Formula, Space group, Case, Method, Remark, Result
NH2 on 1 ML fcc-site H preadsorbed on Ru(0001), -, "molecular adsorbate, areal density 0.99 nm⁻²", RPBE, "at best metastable, as a reacted form is lower in r2SCAN+rVV10; a bond of the surface opens", shortest bond length between an N atom of the adsorbate and an Ru atom of the surface 2.12 Å
rutile O2Ti, "P42/mnm, no. 136", "oxygen vacancy (V_O), charge +1, spin 1/2, about Cs symmetry, nucleus: Ti with 6 O at 1.87 to 2.02 Å, 2.82 Å from the atom with the most spin", DFT-HSE06, "hardly checked against measurements for such a metal; the defect's images may have set the spin's place; its structure isn't quite that of the measured centre; the orbital term is left out, and may be large", "titanium-47 axial hyperfine parameter b, defined by A∥ = a + 2b -1.38 MHz"
an adlayer of SiH3 on Si-terminated Mo3Si(110), -, 1.35 nm² cell, RPBE//rev-vdW-DF2, not checked against measurements; lies above a mixture of thinner and denser layers in rev-vdW-DF2, "E_f per adsorbate at 7.4 nm⁻² (average, referenced to SiH4(g) and H2(g)) 0.18 eV"
polar Pca2₁ ZrO2 containing Mg on 3.12% of cation sites together with compensating O-site vacancies on 1.56% of O sites, -, "film orientation (001), biaxial strain -2%, one Zr31MgO63 SQS, switching path: uniform, via Pbcm, oxygen through the cation planes", r2SCAN+rVV10, -, volume per cation at the transition state 32.66 Å3; computed electronic band gap (at the transition state) 3.88 eV
N2OSi2, "Cmc21, no. 36", "pair made of an oxygen antisite on the nitrogen site and the silicon vacancy (O_N–V_Si), charge 0, spin 1/2, about C1 symmetry, nucleus: Si with 2 O at 1.66 to 1.78 Å and 3 N at 1.81 to 1.94 Å, part of the defect, 1.93 Å from the atom with the most spin", PBEsol on HSE06 geometries, -, spin density integrated over the atom's Voronoi cell 0.001 electrons
H-covered Al(111) (3.6 H atoms per nm² on the terrace), -, "etch step *AlH2 + *H → AlH3(g) (the Al is an adatom, and takes H from the terrace), 1.10 nm² supercell", rev-vdW-DF2//r2SCAN+rVV10, not checked against measurements; a higher saddle may lie on the way; the saddle may be that of another motion, barrier height -0.02 eV; reverse barrier from the adsorbed products 0.42 eV; largest cumulative energy rise from any state to a later one on the reaction and desorption pathway 1.08 eV
gas-phase dissociative ionization e⁻ + ZnMe(NiPr2) → ZnMe + NiPr2⁺ (rearranged) + 2 e⁻, -, -, r2SCAN-D4//ωB97X-D3(BJ), not checked against measurements, thermodynamic threshold (T = 0 K) 8.17 eV
GaInO4Zn, "P2/m, no. 10", "pair made of tungsten replacing indium and the zinc vacancy (W_In–V_Zn), Ga and Zn ordered in rows, charge +2, spin 1/2, on the In site with 6 O at a mean 2.19 Å, about C1 symmetry, nucleus: Zn with 4 O at 1.97 to 2.00 Å, 2.0 Å from the atom with the most spin", DD-PBE0 on HSE06 geometries, not fully relaxed, eQV_zz/h (⁶⁷Zn) 10.5 MHz; spin density integrated over the atom's Voronoi cell 0.000 electrons